## second intermediate in the aqueous cleavage of the Ge-F bond of Ge(OH)3-F by H2O2 (keeping its O-O bond), 3 further explicit waters, etchant at 1 mol/L, associative path; at this point: adduct
ωB97M-V/SMD//B3LYP-D4 results
WBI(Ge–F_leaving): 0.50
IAO partial charge of the central Ge: 1.77 e
IAO charge q(F) of the leaving atom: -0.64 e

## second transition state in the aqueous cleavage of the Ge-F bond of Ge(OH)3-F by HCl, 3 further explicit waters, etchant at 1 mol/L, its parts already together, associative path; at this point: Ge-F breaks and H transfer
ωB97M-V/SMD//B3LYP-D4 results
WBI(Ge–F_leaving): 0.18
IAO partial charge of the central Ge: 1.61 e
IAO charge q(F) of the leaving atom: -0.61 e

## first intermediate in the aqueous cleavage of the Ge-F bond of Ge(OH)3-F by water, 3 further explicit waters, in pure water, associative path; at this point: adduct
ωB97M-V/SMD//B3LYP-D4 results
WBI(Ge–F_leaving): 0.50
IAO partial charge of the central Ge: 1.78 e
IAO charge q(F) of the leaving atom: -0.64 e